Simulation summary

Crystal	Space group	Case	Functional	Remark	Result	experiment
HfGeTi2O8	Pmm2	+1.5% shear strain between [010] and [001]	DFT (LDA)	-	hole mass (harmonic mean over directions) 2.271 m_e	-
ScInN<sub>2</sub>	R-3m	biaxially strained by +0.75% in the (0001) plane	AM05	-	calculated band gap 1.88 eV	-
CuSn<sub>3</sub>O<sub>4</sub>	P4mm	-	PBE+D3(BJ)	-	calculated band gap 0.00 eV	-
Ge3N4	P31c	-	PW91	doubtful: it includes the strain energy of another functional's geometry	formation energy -0.06 eV/atom	Ge3N4 (phase not stated): formation enthalpy -15.7 kcal/mol (298 K)